Simulation summary

At the r2SCAN+rVV10 shifted to the HSE06 gap level, C9H15CoNO7P2 (Cc) shows a n<sub>∞</sub> of 1.61, an electronic dielectric constant of 2.59, a refractive index at 589 nm of 1.62, a double refraction at long wavelengths of 0.105, a birefringence at a wavelength of 589 nm of 0.111 and a V<sub>d</sub> of 66. Experimentally, LaPO4 (P21/c) has a refractive index of 1.84 (monazite, at 589 nm, greatest principal value). At the r2SCAN shifted to the HSE06 gap level, LaPO4 (P21/c) shows a n<sub>∞</sub> of 1.74, an electronic dielectric constant of 3.03, a refractive index at 589 nm of 1.76, a double refraction at long wavelengths of 0.038, a birefringence at a wavelength of 589 nm of 0.040 and a V<sub>d</sub> of 76. At the r2SCAN shifted to the HSE06 gap level, Sr<sub>3</sub>UN<sub>4</sub> (P2/c) shows a n<sub>∞</sub> of 2.46, an electronic dielectric constant of 6.06, a refractive index at 589 nm of 2.64, a double refraction at long wavelengths of 0.124, a birefringence at a wavelength of 589 nm of 0.146 and a threshold energy for direct absorption of 1 per micrometer of 2.77 eV. According to r2SCAN shifted to the HSE06 gap, Na<sub>3</sub>LaBi<sub>2</sub>S<sub>6</sub> (C2/m) has a n<sub>∞</sub> of 2.62, an electronic dielectric constant of 6.87, a refractive index at 589 nm of 2.85, a double refraction at long wavelengths of 0.183, a birefringence at a wavelength of 589 nm of 0.246 and a V<sub>d</sub> of 9.0. According to r2SCAN+rVV10 shifted to the HSE06 gap, BaThAs<sub>2</sub> (R-3m) has a n<sub>∞</sub> of 3.43, an electronic dielectric constant of 11.7, a refractive index at 589 nm of 3.33, a double refraction at long wavelengths of 0.189, a birefringence at a wavelength of 589 nm of 0.321 and a threshold energy for direct absorption of 1 per micrometer of 0.96 eV. At the r2SCAN+rVV10 shifted to the HSE06 gap level, Rb2TiIBr5 (I4mm) shows a n<sub>∞</sub> of 2.10, an electronic dielectric constant of 4.40, a refractive index at 589 nm of 2.44, a double refraction at long wavelengths of 0.027, a birefringence at a wavelength of 589 nm of 0.137 and a threshold energy for direct absorption of 1 per micrometer of 2.18 eV. At the r2SCAN shifted to the HSE06 gap level, CaPbMgO4 (Imma) shows a n<sub>∞</sub> of 1.96, an electronic dielectric constant of 3.83, a refractive index at 589 nm of 2.03, a double refraction at long wavelengths of 0.120, a birefringence at a wavelength of 589 nm of 0.137 and a threshold energy for direct absorption of 1 per micrometer of 3.16 eV. At the r2SCAN+rVV10 shifted to the HSE06 gap level, C<sub>18</sub>H<sub>30</sub>Br<sub>2</sub>N<sub>6</sub>O<sub>8</sub> (P-1) shows a n<sub>∞</sub> of 1.78, an electronic dielectric constant of 3.17, a refractive index at 589 nm of 1.86, a double refraction at long wavelengths of 0.432, a birefringence at a wavelength of 589 nm of 0.566 and a V<sub>d</sub> of 9.2. At the r2SCAN+rVV10 shifted to the HSE06 gap level, C<sub>8</sub>H<sub>7</sub>Br<sub>3</sub>N<sub>2</sub>O<sub>3</sub> (P-1) shows a n<sub>∞</sub> of 1.75, an electronic dielectric constant of 3.07, a refractive index at 589 nm of 1.79, a double refraction at long wavelengths of 0.288, a birefringence at a wavelength of 589 nm of 0.331 and a V<sub>d</sub> of 25. According to r2SCAN+rVV10 shifted to the HSE06 gap, Rb<sub>3</sub>K<sub>3</sub>PuBr<sub>8</sub> (R-3m) has a n<sub>∞</sub> of 1.67, an electronic dielectric constant of 2.78, a refractive index at 589 nm of 1.84, a double refraction at long wavelengths of 0.001, a birefringence at a wavelength of 589 nm of 0.013 and a threshold energy for direct absorption of 1 per micrometer of 2.05 eV. At the r2SCAN+rVV10 shifted to the HSE06 gap level, SrHoInBr6 (P-31c) shows a n<sub>∞</sub> of 1.89, an electronic dielectric constant of 3.57, a refractive index at 589 nm of 1.95, a double refraction at long wavelengths of 0.020, a birefringence at a wavelength of 589 nm of 0.020 and a V<sub>d</sub> of 19. According to r2SCAN shifted to the HSE06 gap, CsK2In3F12 (R-3m) has a n<sub>∞</sub> of 1.41, an electronic dielectric constant of 1.98, a refractive index at 589 nm of 1.42, a double refraction at long wavelengths of 0.020, a birefringence at a wavelength of 589 nm of 0.021 and a V<sub>d</sub> of 78. At the r2SCAN+rVV10 shifted to the HSE06 gap level, SbSeI (antimony selenide iodide) (P2<sub>1</sub>/m) shows a n<sub>∞</sub> of 3.18, an electronic dielectric constant of 10.1, a refractive index at 589 nm of 4.05, a double refraction at long wavelengths of 0.438, a birefringence at a wavelength of 589 nm of 1.091 and a threshold energy for direct absorption of 1 per micrometer of 1.81 eV. At the r2SCAN+rVV10 shifted to the HSE06 gap level, BaSeF (C2/m) shows a n<sub>∞</sub> of 2.02, an electronic dielectric constant of 4.07, a refractive index at 589 nm of 2.08, a double refraction at long wavelengths of 0.233, a birefringence at a wavelength of 589 nm of 0.261 and a V<sub>d</sub> of 20. According to r2SCAN+rVV10 shifted to the HSE06 gap, FrLiCu<sub>2</sub>Cl<sub>4</sub> (I222) has a n<sub>∞</sub> of 1.71, an electronic dielectric constant of 2.92, a refractive index at 589 nm of 1.74, a double refraction at long wavelengths of 0.020, a birefringence at a wavelength of 589 nm of 0.029 and a V<sub>d</sub> of 33. According to r2SCAN shifted to the HSE06 gap with spin–orbit coupling, Cs<sub>3</sub>K<sub>2</sub>NpO<sub>6</sub> (C2/m) has a n<sub>∞</sub> of 1.84, an electronic dielectric constant of 3.38, a refractive index at 589 nm of 1.89, a double refraction at long wavelengths of 0.030, a birefringence at a wavelength of 589 nm of 0.036 and a V<sub>d</sub> of 23. At the r2SCAN+rVV10 shifted to the HSE06 gap level, Ag3TaBr2Cl6 (C2/m) shows a n<sub>∞</sub> of 2.22, an electronic dielectric constant of 4.91, a refractive index at 589 nm of 2.62, a double refraction at long wavelengths of 0.219, a birefringence at a wavelength of 589 nm of 0.622 and a threshold energy for direct absorption of 1 per micrometer of 2.25 eV. At the r2SCAN shifted to the HSE06 gap level, SrGeS<sub>2</sub> (Pmc2<sub>1</sub>) shows a n<sub>∞</sub> of 2.82, an electronic dielectric constant of 7.94, a refractive index at 589 nm of 3.08, a double refraction at long wavelengths of 0.527, a birefringence at a wavelength of 589 nm of 1.007 and a threshold energy for direct absorption of 1 per micrometer of 1.41 eV. According to r2SCAN shifted to the HSE06 gap, NaLiMnSe<sub>2</sub> (P3m1) has a n<sub>∞</sub> of 2.19, an electronic dielectric constant of 4.82, a refractive index at 589 nm of 2.32, a double refraction at long wavelengths of 0.017, a birefringence at a wavelength of 589 nm of 0.024 and a V<sub>d</sub> of 12. At the r2SCAN shifted to the HSE06 gap level, SrPa<sub>2</sub>N<sub>4</sub> (Cmcm) shows a n<sub>∞</sub> of 2.66, an electronic dielectric constant of 7.09, a refractive index at 589 nm of 2.87, a double refraction at long wavelengths of 0.023, a birefringence at a wavelength of 589 nm of 0.057 and a threshold energy for direct absorption of 1 per micrometer of 2.58 eV. At the r2SCAN+U shifted to the HSE06 gap level, NaCr<sub>2</sub>ThO<sub>8</sub> (I-4m2) shows a n<sub>∞</sub> of 2.12, an electronic dielectric constant of 4.50, a refractive index at 589 nm of 2.37, a double refraction at long wavelengths of 0.068, a birefringence at a wavelength of 589 nm of 0.031 and a threshold energy for direct absorption of 1 per micrometer of 2.32 eV. According to r2SCAN+rVV10 shifted to the HSE06 gap, monoclinic potassium hexabromostannate(IV) has a n<sub>∞</sub> of 1.89, an electronic dielectric constant of 3.56, a refractive index at 589 nm of 1.96, a double refraction at long wavelengths of 0.004, a birefringence at a wavelength of 589 nm of 0.006 and a V<sub>d</sub> of 13. At the r2SCAN+rVV10 shifted to the HSE06 gap level, C16H12N2O8Zn (Fdd2) shows a n<sub>∞</sub> of 1.74, an electronic dielectric constant of 3.04, a refractive index at 589 nm of 1.79, a double refraction at long wavelengths of 0.333, a birefringence at a wavelength of 589 nm of 0.373 and a V<sub>d</sub> of 23. According to r2SCAN shifted to the HSE06 gap, NaBC4O8 (Cmcm) has a n<sub>∞</sub> of 1.57, an electronic dielectric constant of 2.47, a refractive index at 589 nm of 1.59, a double refraction at long wavelengths of 0.268, a birefringence at a wavelength of 589 nm of 0.284 and a V<sub>d</sub> of 50. At the r2SCAN+rVV10 shifted to the HSE06 gap level, Ca2Br3Cl (C2/m) shows a n<sub>∞</sub> of 1.74, an electronic dielectric constant of 3.04, a refractive index at 589 nm of 1.77, a double refraction at long wavelengths of 0.030, a birefringence at a wavelength of 589 nm of 0.031 and a V<sub>d</sub> of 38. At the r2SCAN+rVV10 shifted to the HSE06 gap level, TlPdPS4 (I4/mcm) shows a n<sub>∞</sub> of 2.39, an electronic dielectric constant of 5.72, a refractive index at 589 nm of 2.60, a double refraction at long wavelengths of 0.366, a birefringence at a wavelength of 589 nm of 0.518 and a threshold energy for direct absorption of 1 per micrometer of 2.41 eV. According to r2SCAN+rVV10 shifted to the HSE06 gap, (NF<sub>4</sub>)(BF<sub>4</sub>) (perfluoroammonium tetrafluoroborate) (Pbcm) has a n<sub>∞</sub> of 1.38, an electronic dielectric constant of 1.89, a refractive index at 589 nm of 1.38, a double refraction at long wavelengths of 0.008, a birefringence at a wavelength of 589 nm of 0.008 and a V<sub>d</sub> of 110. In experiments on PbS (Fm-3m), the refractive index is 4 (at 1000 nm). In experiments on PbS (NaCl type, Fm-3m), the electronic permittivity is 18.4 (77 K). According to r2SCAN shifted to the HSE06 gap with spin–orbit coupling, PbS (lead sulphide) (Cmcm) has a n<sub>∞</sub> of 3.66, an electronic dielectric constant of 13.4, a refractive index at 589 nm of 4.50, a double refraction at long wavelengths of 0.647, a birefringence at a wavelength of 589 nm of 0.927 and a threshold energy for direct absorption of 1 per micrometer of 1.34 eV. According to r2SCAN+rVV10 shifted to the HSE06 gap, C<sub>10</sub>H<sub>10</sub>N<sub>2</sub>NiS<sub>8</sub> (P2<sub>1</sub>/c) has a n<sub>∞</sub> of 3.41, an electronic dielectric constant of 11.7, a refractive index at 589 nm of 2.09, a double refraction at long wavelengths of 1.797, a birefringence at a wavelength of 589 nm of 0.569 and a threshold energy for direct absorption of 1 per micrometer of 0.62 eV. According to r2SCAN+rVV10 shifted to the HSE06 gap, Rb2CuGeCl5 (Cmc21) has a n<sub>∞</sub> of 1.83, an electronic dielectric constant of 3.35, a refractive index at 589 nm of 1.87, a double refraction at long wavelengths of 0.086, a birefringence at a wavelength of 589 nm of 0.098 and a V<sub>d</sub> of 26. According to r2SCAN shifted to the HSE06 gap, columbite-type MgV2O6 (Pbcn) has a n<sub>∞</sub> of 2.43, an electronic dielectric constant of 5.91, a refractive index at 589 nm of 2.57, a double refraction at long wavelengths of 0.179, a birefringence at a wavelength of 589 nm of 0.218 and a V<sub>d</sub> of 13. According to r2SCAN+rVV10 shifted to the HSE06 gap, FrGdS<sub>4</sub> (P4/nbm) has a n<sub>∞</sub> of 2.35, an electronic dielectric constant of 5.52, a refractive index at 589 nm of 2.48, a double refraction at long wavelengths of 0.268, a birefringence at a wavelength of 589 nm of 0.321 and a threshold energy for direct absorption of 1 per micrometer of 2.88 eV.